First-principles data

crystal; symmetry; theory; formation enthalpy [eV/atom]
PbIn2PuO8; Cmmm; DFT-r2SCAN; -1.8